DFT results

[r²SCAN] AgGaP2Se4S2 [C2, #5] (remark: doubtful: it includes the strain energy of another functional's geometry): energy of mixing ΔE_mix (reference states: AgGaP2S6 and AgGaP2Se6, both in space group C2) = 2.586 meV per atom